{"compound": "thermal ALD of Al3Ti on Al-terminated Al3Ti(110) from Ti(N(CH3)2)4, then Al(CH3CH(CH2)CH3)3", "system": "doses: 10 Pa for 2 s then 100 Pa for 10 s, with 5 s purges", "method": "a mean-field microkinetic model on r2SCAN+rVV10//rev-vdW-DF2 (worse than guessing on published processes)", "remark": "this model missed its lab check; the model has no sink for the precursor's carbon, so any that stays limits growth; saturation is unsure, as dense layers rebuild the surface; the cycles deposit an excess of the co-reactant's metal, with solid AlN favoured; the co-reactant alone keeps depositing its own metal", "net areal density of Ti atoms added per cycle at 200 °C [atoms/nm²]": 0.072}